{"compound": "K2MgSiTe4", "space_group": "I-42m", "method": "hybrid DFT (HSE06)", "calculated least direct gap [eV]": 2.03, "calculated band gap with spin-orbit coupling [eV]": 1.89}
{"compound": "RaBa(O2)2", "space_group": "Pnma", "method": "hybrid DFT (HSE06)", "calculated least direct gap [eV]": 4.58}
{"compound": "GeSi35C36", "space_group": "P3m1", "method": "hybrid DFT (HSE06)", "calculated least direct gap [eV]": 3.15}
{"compound": "NaMg2GaTe4", "space_group": "Pnma", "method": "hybrid DFT (HSE06)", "calculated least direct gap [eV]": 2.50, "calculated band gap with spin-orbit coupling [eV]": 2.10}
{"compound": "Ba3Bi2O8", "space_group": "R-3m", "method": "hybrid DFT (HSE06)", "calculated least direct gap [eV]": 2.93}
{"compound": "Cd6(SH)S5Cl", "space_group": "P21/m", "method": "HSE06+D3", "calculated least direct gap [eV]": 2.47, "calculated band gap with spin-orbit coupling [eV]": 2.46, "density [g/cm³]": 4.53, "energy above competing phases [meV/atom]": 20}
{"compound": "Pb2La2O7", "space_group": "Fd-3m", "method": "hybrid DFT (HSE06)", "calculated least direct gap [eV]": 2.14, "calculated band gap with spin-orbit coupling [eV]": 2.10}
{"compound": "Hg2GeO4", "space_group": "Fddd", "method": "hybrid DFT (HSE06)", "calculated least direct gap [eV]": 2.55}
{"compound": "CdZnO2", "space_group": "R-3m", "method": "hybrid DFT (HSE06)", "calculated least direct gap [eV]": 1.62, "calculated band gap with spin-orbit coupling [eV]": 1.52, "density [g/cm³]": 7.68, "energy above competing phases [meV/atom]": 108}
{"compound": "MgTi3O7", "space_group": "P-1", "method": "hybrid DFT (HSE06)", "calculated least direct gap [eV]": 4.38}
{"compound": "Mg2PdO4", "space_group": "Imma", "method": "DFT (r2SCAN)", "calculated least direct gap [eV]": 1.21}
{"compound": "FeNb2O6", "space_group": "Pbcn", "method": "hybrid DFT (HSE06)", "calculated least direct gap [eV]": 2.00, "calculated band gap with spin-orbit coupling [eV]": 1.99, "experimental value": "optical gap = 2.08 eV (columbite, Fe2+ to Nb5+ charge-transfer transition)"}